{"formula": "La2MgGa6", "sg": "P-3m1", "xc": "r²SCAN", "bulk resistivity times mean free path along the axis where the product is largest [×10⁻¹⁶ Ω m²]": 36.7}
{"formula": "Bi2In3Ba2", "sg": "C2/m, monoclinic", "xc": "r2SCAN+rVV10", "bulk resistivity times mean free path along the axis where the product is largest [×10⁻¹⁶ Ω m²]": 60.6}